First-principles data

Si (111) covered by Sb2Te (0001) was studied in r2SCAN+rVV10 with HSE06 band edges (remark: this method failed a lab check: a barrier's change between two metals on one substrate), where its n-type barrier height equals 0.63 eV and its p-type barrier height equals 0.48 eV.
Pm-3m YB6(110) on I4/mmm Dy2O2Te(103) was studied in r2SCAN+rVV10 with HSE06 band edges (remark: this method failed a lab check: a barrier's change between two metals on one substrate; 4f levels left out), where its n-type barrier height equals 0.26 eV and its p-type barrier height equals 1.40 eV.